Al7InP2As2Sb4 in Cm was studied in GGA-PBEsol, where its mass per unit volume equals 4.033 g cm⁻³, its mean nearest-neighbour (NN) spacing equals 2.486 angstrom, its lattice parameter a equals 13.74 angstrom, its cell length b equals 8.319 angstrom, its lattice parameter c equals 9.959 angstrom and its β angle of the conventional unit cell equals 133.5 °.
Within GGA-PBE, B1 zinc(II) oxide (110) (10.6-Å-thick slab) (remark: doubtful: it includes the strain energy of another functional's geometry) is found to have an E_surf of 1.4 J/m2.
monoclinic Pt4RuIrNi2Si8 in Cm, #8 was studied in GGA-PBEsol, where its DOS near E_F (about ±0.4 eV) equals 0.266 states/eV per atom and its E_mix (ref. Pt2IrNiSi4 and Pt2RuNiSi4, both Pm) equals 0.539 meV/atom.
Within r²SCAN, a neutral Ni vacancy (next to 2 Co, 2 Fe and 8 Ni) in tetragonal FeCoNi6 in P4/mmm, #123 (32-atom supercell, elemental reference states) (remark: doubtful: it includes the strain energy of another functional's geometry) is found to have a formation energy E_f of 1.5 eV.
Within DFT-LDA, a sheet of Bi2OS2 is found to have a CBM depth below vacuum of 4.4 eV.
Within GGA-PBE, Li4BaN2 in I41/amd is found to have a lattice parameter a of 3.857 angstrom, a lattice parameter c of 28.33 angstrom, a mass per unit volume of 3.043 g cm⁻³, a mean nearest-neighbour (NN) spacing of 2.108 angstrom and a shortest interatomic contact of 1.934 angstrom.
The (100) surface of Cu2NI in C2 (7.0 Å film) was studied in PBE+D4, where its E_surf equals 0.5 J/m2.
Nb substituting for Hf (site 1 of 2) in orthorhombic Hf3ZrO8 in Amm2, #38 (1 in every 6 substituted) was studied in GGA-PBE, where its net μ_spin per cell equals 1 Bohr magnetons and its maximum spin magnetic moment on a single atom equals 0.455 Bohr magnetons.
hexagonal InGaO3 (10-10) (11.5-Å-thick slab) was studied in HSE06@PBE, where its ionization potential (IP) equals 7.3 eV.
Within PET-OMat-S (machine-learned potential), orthorhombic In2BrI in Amm2, #38 is found to have a ΔH_f of -0.7 eV/atom.
Within SevenNet-l3i5 (machine-learned potential), a (110)-oriented surface of tetragonal strontium disilicide (SrSi2) in I41/amd, #141 (4.6-Å-thick slab) is found to have an E_surf of 0.5 J/m2.
trigonal strontium digermanide (11-20) (6.2-Å-thick slab) was studied in r²SCAN (remark: doubtful: the cell may not be fully relaxed), where its work function Φ equals 3.5 eV.
Within GGA-PBE, a neutral H interstitial in GaAlAs2 in P3m1 (36-atom cell) (remark: doubtful) is found to have a net μ_spin per cell of 0.354 Bohr magnetons and a maximum spin magnetic moment on a single atom of 0.052 Bohr magnetons.
Within GGA-PBEsol, alpha-lithium gallium oxide (11-20) (5.8-Å-thick slab) is found to have a calculated direct band gap of 2.632 eV. Measurements on bulk LiGaO2 (Pna21) find a band gap of 5.2 eV.
AuCu in P-6m2 was studied in r²SCAN, where its ΔH_f equals 0.0 eV/atom. In the lab, AuCu (AuCu I, P4/mmm) shows a formation enthalpy of -17.9 kJ/mol (298 K).
Within GGA-PBE, the (11-20) surface of CoAg in R-3m (5.3 Å film) is found to have a magnetic moment of 0.9 μ_B/atom.
C substituting for Ge (site 3 of 3) in rhombohedral Ge3Si13 in R3m, #160 (1 in every 6 substituted) was studied in HSE, where its calculated largest energy gap near the Fermi level equals 0.684 eV and its calculated energy gap between occupied and unoccupied states equals 0.684 eV.
hexagonal La2AgCuSi2 in P-6m2, #187 was studied in MACE-MPA-0 (machine-learned potential), where its ΔH_f equals -0.6 eV/atom.
monoclinic CoNiAl2 in P21, #4 was studied in MACE-MPA-0 (machine-learned potential), where its lowest optical phonon frequency at Γ (imaginary shown as negative) equals 139.2 cm-1.
Within r²SCAN, a neutral S vacancy (site 1 of 6) in ferroelectric SnPS3 (40-atom supercell, elemental reference states) is found to have a formation energy E_f of 1.2 eV.
A free-standing 2D crystal of Hf3SnSe2S6 was studied in r²SCAN, where its CBM depth below vacuum equals 6.3 eV.
Within GGA-PBEsol, trigonal Al2AsSb in P3m1, #156 is found to have a ΔH_f of -0.2 eV/atom.
Within r2SCAN+rVV10, a sheet of GeAsSe in Pnna (2 layers) is found to have an ionization potential (IP) of 5.9 eV.
Within SevenNet-l3i5 (machine-learned potential), neutral As on the P site in monoclinic InAlPAs in Cc, #9 (32-atom supercell, elemental reference states) is found to have a formation energy E_f of 0.2 eV.